Au4SnP10 [#160]
functional: HSE06 with spin–orbit coupling
Seebeck coefficient at zero doping and T = 300 K: 1 uV/K
Seebeck coefficient at zero doping and T = 600 K: -4 uV/K
Seebeck coefficient at zero doping and T = 900 K: -13 uV/K

magnesium tin nitride [#122]
functional: r2SCAN with spin–orbit coupling
Seebeck coefficient at zero doping and T = 900 K: -605 uV/K